BEEF-vdW gives a substitutional silicon impurity at the arsenic site (Si_As) (next to 1 B) in In3B2P2As3 (space group Cm) (1 in every 9 substituted) a density of states N(E) averaged over approximately EF ± 0.4 eV of 0.093 states/eV per atom. r2SCAN+SOC gives a neutral tungsten vacancy (V_W) in NbWO4 (space group I4_1md) (supercell size: 36 atoms) a density of states N(E) averaged over approximately EF ± 0.4 eV of 0.271 states/eV per atom. PBEsol predicts that a substitutional gold impurity at the tin site (Au_Sn) in A15 niobium stannide (1 in every 8 substituted) has a density of states N(E) averaged over approximately EF ± 0.4 eV of 1.131 states/eV per atom. r2SCAN gives a neutral scandium vacancy (V_Sc) (site 1 of 2) in Sc3HfPt12 (space group P4/mmm) (supercell size: 32 atoms) a density of states N(E) averaged over approximately EF ± 0.4 eV of 0.638 states/eV per atom. PBEsol predicts that a substitutional tungsten impurity at the gold site (W_Au) (next to 9 Au and 3 Sn) in ζ′-Au5Sn (1 in every 20 substituted) has a density of states N(E) averaged over approximately EF ± 0.4 eV of 0.387 states/eV per atom. PBEsol gives a substitutional nickel impurity at the cobalt site (Ni_Co) in WRh2Co (space group Amm2) (1 in every 8 substituted) a density of states N(E) averaged over approximately EF ± 0.4 eV of 0.729 states/eV per atom, a spin polarization near the Fermi level of -4.21 %, a total spin magnetic moment of the cell of 4.547 μB and a largest on-site spin moment of 0.679 μB. r2SCAN+SOC predicts that a neutral Mg-on-Au antisite in CaMg2Au2 (space group P4/mmm) (30-atom cell) has a density of states N(E) averaged over approximately EF ± 0.4 eV of 0.432 states/eV per atom. r2SCAN predicts that a substitutional cadmium impurity at the aluminum site (Cd_Al) in NbRuAl2 (space group P4/mmm) (5% Cd substitution) has a density of states N(E) averaged over approximately EF ± 0.4 eV of 0.557 states/eV per atom.